First-principles data

Calculations on the etch step *OH + *OH → *O + H2O(g) (H2O forming from OH and a neighbouring OH; once the site has reacted with 2 HF) on unmodified (-111) face of monoclinic-phase ZrO2 (surface unit cell of 1.33 nm²) with r²SCAN+rVV10 (remark: not checked against measurements; a better way to the gas may need less; the initial surface may have a lower form) yield an overall activation energy with desorption included, taken as the largest climb from any state to a later one of 2.86 eV.

Calculations on niobium incorporated on the aluminum sublattice (Nb_Al) in luzonite-type Ga0.75Al0.25As (atomically ordered alloy) with r²SCAN with HSE06 band edges (remark: a charge may not be stable) yield a highest stable charge q of 2 e.